- α-cristobalite SiO2(101) with 4.9 Cl per nm², reaction HfCl4 → HfCl3* + Cl* (opening one of the surface's Si-O bonds), 1.63 nm² cell: rev-vdW-DF2//r2SCAN+rVV10 (remark: r2SCAN+rVV10 missed its lab check on barriers) reaction barrier from the adsorbed state 2.44 eV, apparent barrier (transition state vs. separated reactants) 2.16 eV
- mono-Cl-terminated Si(100)-(2×1) (one Cl bonded to each dimer atom), etch step (*Si)2(*SiCl)Si• + HBr(g) → (*Si)2(*SiCl)SiBr + H(g) (the dangling bond taking Br from HBr), lateral cell area of 1.18 nm²: rev-vdW-DF2//r2SCAN+rVV10 (remark: r2SCAN+rVV10 missed its lab check on barriers; semilocal DFT tends to lower or remove radicals' barriers) energy barrier from the adsorbed state 0.65 eV, energy of the transition state relative to the isolated reactants 0.38 eV, E<sub>TS</sub> − E<sub>products</sub>(ads) 0.01 eV, largest cumulative energy rise from any state to a later one on the reaction and desorption pathway 0.72 eV